cubic PtP₄F₁₂ (I-43m) | r2SCAN+D4 | crystallographic density Dx 3.42 g/cm³ | E_hull (compound itself excluded from the hull) 13 meV per atom
monoclinic Si₂H₆ClF (Pc) | r2SCAN+rVV10 | crystallographic density Dx 1.38 g/cm³ | E_hull (compound itself excluded from the hull) 21 meV per atom | cohesion energy 3.18 eV per atom
MoMnP (Pnma) | r2SCAN | crystallographic density Dx 7.87 g/cm³ | E_hull (compound itself excluded from the hull) 16 meV per atom | cohesion energy 4.58 eV per atom | density of states at the Fermi level 0.55 per eV per atom
hexagonal BaMnFe₄O₈ (P-62m) | r2SCAN+U | crystallographic density Dx 4.89 g/cm³ | E_hull (compound itself excluded from the hull) 53 meV per atom
Na4SiS4 (P-421c) | r2SCAN+rVV10 | crystallographic density Dx 2.12 g/cm³ | E_hull (compound itself excluded from the hull) -43 meV per atom | cohesion energy 3.67 eV per atom
hexagonal NaBaSb (P-62m) | r2SCAN | crystallographic density Dx 4.39 g/cm³ | E_hull (compound itself excluded from the hull) -78 meV per atom | cohesion energy 2.96 eV per atom
Na2PtH2 (I4/mmm) | r2SCAN | crystallographic density Dx 5.69 g/cm³ | E_hull (compound itself excluded from the hull) 1 meV per atom | cohesion energy 2.88 eV per atom | density of states at the Fermi level 0.05 per eV per atom
tetragonal CaPr₂S₄ (I-42d) | HSE06 | crystallographic density Dx 4.69 g/cm³ | E_hull (compound itself excluded from the hull) 13 meV per atom
NaBaP (P63/mmc) | r2SCAN+rVV10 | crystallographic density Dx 3.77 g/cm³ | E_hull (compound itself excluded from the hull) 53 meV per atom | cohesion energy 3.24 eV per atom
hexagonal NiWN₂ (P6₃/mmc) | r2SCAN+rVV10 | crystallographic density Dx 11.88 g/cm³ | E_hull (compound itself excluded from the hull) 6 meV per atom | cohesion energy 6.11 eV per atom | density of states at the Fermi level 0.11 per eV per atom
triclinic Li₆Zn₅O₈ (P1) | r2SCAN | crystallographic density Dx 4.23 g/cm³ | cohesion energy 3.84 eV per atom
monoclinic MoTcN₁₀Cl₄ (Cm) | r2SCAN+rVV10 | crystallographic density Dx 2.78 g/cm³ | E_hull (compound itself excluded from the hull) 39 meV per atom | cohesion energy 4.52 eV per atom | density of states at the Fermi level 0.13 per eV per atom
tetragonal TbMnSi (P4/nmm) | r2SCAN | crystallographic density Dx 6.91 g/cm³ | E_hull (compound itself excluded from the hull) -14 meV per atom | density of states at the Fermi level 0.41 per eV per atom
SiO2 (I-42d) | PBE | crystallographic density Dx 2.29 g/cm³ | E_hull (compound itself excluded from the hull) 26 meV per atom | cohesion energy 6.36 eV per atom; vs lab value: SiO2 (hexagonal quartz-like): density = 2.65 g/cm³; SiO2 (quartz, P3121): cohesive energy = 1851 kJ/mol (0 K)
monoclinic Ba₂FeO₄ (C2/m) | r2SCAN | crystallographic density Dx 5.45 g/cm³ | cohesion energy 5.28 eV per atom
Mn2VO5 (C2/c) | r2SCAN+U | crystallographic density Dx 4.06 g/cm³
monoclinic ZrTiO₄ (zirconium titanate) (P2/c) | r2SCAN | crystallographic density Dx 5.30 g/cm³ | cohesion energy 7.15 eV per atom; vs lab value: ZrTiO4 (orthorhombic, Pbcn): density = 5.15 g/cm³ (theoretical density from unit cell)
orthorhombic ErVB₄ (Cmmm) | PBE | crystallographic density Dx 7.34 g/cm³ | E_hull (compound itself excluded from the hull) -38 meV per atom | density of states at the Fermi level 0.19 per eV per atom
monoclinic AgSO₄ (silver(II) sulfate) (C2/c) | r2SCAN | crystallographic density Dx 4.17 g/cm³ | E_hull (compound itself excluded from the hull) 44 meV per atom | cohesion energy 3.83 eV per atom
hexagonal Be₂TiN₂ (P6₃/mmc) | PBE | crystallographic density Dx 4.08 g/cm³ | E_hull (compound itself excluded from the hull) 82 meV per atom | cohesion energy 5.80 eV per atom
monoclinic CsUNbO₆ (P2₁/c) | r2SCAN+rVV10 | crystallographic density Dx 5.63 g/cm³ | E_hull (compound itself excluded from the hull) -23 meV per atom | cohesion energy 6.45 eV per atom
Ca3UN4 (I4/mmm) | PBE | crystallographic density Dx 5.76 g/cm³ | cohesion energy 5.41 eV per atom
Ce2AlB9 (Cmmm) | r2SCAN | crystallographic density Dx 4.80 g/cm³ | E_hull (compound itself excluded from the hull) 32 meV per atom | cohesion energy 6.16 eV per atom | density of states at the Fermi level 0.31 per eV per atom
orthorhombic BiIrS (Pca2₁) | vdW-DF3-opt2 | crystallographic density Dx 12.09 g/cm³ | E_hull (compound itself excluded from the hull) 19 meV per atom; vs lab value: BiIrS (pyrite type, P213): density = 12.41 g/cm³ (298 K, ordered, X-ray density)